Simulation summary

crystal  space group  case  functional  remark  result
Li2Pt(IO3)6  P3  Cl incorporated on the O sublattice, site 3d at 0.22 0.12 0.22, in equilibrium with the phases into which the crystal would decompose  r2SCAN with HSE06 band edges  further charges may be stable  formation energy at the VBM for charge state +1 0.38 eV
(100) Dy3InS6 surface  Pnnm  outermost layer S, subsurface a half layer of Dy, DyS and 2 S  r2SCAN meta-GGA  4f levels left out  isotropic surface stress f (tensile positive) 0.0 N/m
4H-tin disulfide  P6_3mc  S antisite on the Sn site  r2SCAN+rVV10 with HSE06 band edges  further charges may be stable  ZPL energy for electron capture by the +1 charge state 1.85 eV; lattice relaxation energy for electron capture by the +1 charge state 0.26 eV; average phonon energy for electron capture in charge state +1 33 meV; lower limit of the Huang-Rhys parameter for electron capture at q = +1 8.0; classical energy barrier to non-radiative electron capture by the defect in charge state +1 2.40 eV; PL peak position for radiative electron capture by the +1 charge state 1.59 eV
delafossite copper scandium oxide  R-3m  Cu antisite on the Sc site  HSE06 hybrid DFT  further charges may be stable  (-/2-) charge transition level above the VBM 2.26 eV; (-/2-) charge transition level below the CBM 1.34 eV
AuAsO4  C2/c  interstitial H, in equilibrium with the phases into which the crystal would decompose  r2SCAN with HSE06 band edges  -  formation energy at the VBM for charge state +1 -0.90 eV; formation energy at the VBM for charge state 0 1.02 eV; formation energy at the VBM for charge state -1 4.44 eV
Mn0.214Mg0.786V2O6  C2/m  random alloy  r2SCAN+U  -  average sphere-integrated spin moment magnitude per Mn atom 4.09 Bohr magnetons
Ca3PI3  I4132  (310) surface, ending in half a plane of Ca2P2I2 over Ca  r2SCAN+rVV10  -  surface energy 0.47 J/m2
diamond cubic silicon  -  substitutional Pt paired with substitutional B  HSE06 hybrid DFT  shallow levels aren't counted  max. stable charge state 1 e; min. stable charge state -1 e
Ba2Y(CO3)2F3  Pbcn  Mg incorporated on the Y sublattice  HSE06 hybrid DFT  further charges may be stable  (0/-) charge transition level above the VBM 1.07 eV; (0/-) charge transition level below the CBM 6.29 eV
AgBiS2 (silver bismuth sulfide)  R-3m  (10-14) slab, outermost layer AgBiS2, subsurface AgBiS2, from the bulk band edges  HSE06 hybrid DFT  -  conduction band minimum below the vacuum level 3.62 eV
AgAlTe2 (silver aluminum telluride)  I-42d  Ag-site vacancy, in the growth that favours it most  r2SCAN+rVV10 with HSE06 band edges  -  formation energy at the VBM for charge state 0 0.68 eV; formation energy at the VBM for charge state -1 0.75 eV
SrHo2S4  Pnma  -  r2SCAN meta-GGA  -  cell volume per atom 24.3 A^3/atom
cuprite cuprous oxide  -  diffusion of interstitial N, 1- charge state  HSE06 hybrid DFT  At the lowest form the closed shell isn't the lowest electronic state; In HSE06 the form with 2 unpaired electrons is 0.26 eV lower, and its own barrier is 1.32 eV; this method missed its lab check  migration energy for three-dimensional diffusion 1.19 eV
Mn (manganese)  P4_132  dilute Sc dopant  r2SCAN meta-GGA  it replaces Mn  dissolution energy from the elemental solute 0.14 eV; volume change 8.5 Å³ per solute atom
Al2Ti5N3  R-3m  (10-11) surface, ending in Al over Ti, Ti, N, N and Ti  r2SCAN meta-GGA  -  electron work function 3.92 eV
YSbSe3  P21/m  Se on Sb's site  r2SCAN+rVV10 with HSE06 band edges  -  number of unpaired electrons (q = +1) 0.00; number of unpaired electrons (q = 0) 1; number of unpaired electrons (q = -1) 0.00; number of unpaired electrons (q = -3) 0.00